We ran PET-OMat-S (machine-learned potential) on rhombohedral CdZn3Se2Te2 (R3m) and found that its Voigt–Reuss–Hill shear modulus is 19.26 GPa, its Hill-averaged Young's modulus is 50.35 GPa, its second-order elastic constant C11 is 71.27 GPa, its second-order elastic constant C12 is 28.30 GPa, its second-order elastic constant C13 is 26.75 GPa and its second-order elastic constant C33 is 86.65 GPa.

When rhombohedral NaICl6 (R-3) is calculated with PBEsol+SOC, the Voigt–Reuss–Hill shear modulus is 5.24 GPa, the Hill-averaged Young's modulus is 13.55 GPa, the second-order elastic constant C11 is 17.60 GPa, the second-order elastic constant C12 is 5.94 GPa and the second-order elastic constant C13 is 7.65 GPa.

When rhombohedral Ge5SnN8 (R-3m) is calculated with PET-MAD-S 1.6 (machine-learned potential), the Voigt–Reuss–Hill shear modulus is 154.6 GPa, the Hill-averaged Young's modulus is 375.1 GPa, the second-order elastic constant C11 is 452.9 GPa, the second-order elastic constant C12 is 119.4 GPa, the second-order elastic constant C13 is 83.73 GPa and the second-order elastic constant C33 is 484.8 GPa.

When rhombohedral BaZn2Si (barium zinc silicide) (R-3m) is calculated with MACE-MPA-0 (machine-learned potential), the Voigt–Reuss–Hill shear modulus is 18.62 GPa, the Hill-averaged Young's modulus is 48.32 GPa, the second-order elastic constant C11 is 74.06 GPa, the second-order elastic constant C12 is 29.81 GPa, the second-order elastic constant C13 is 25.00 GPa and the second-order elastic constant C33 is 55.50 GPa.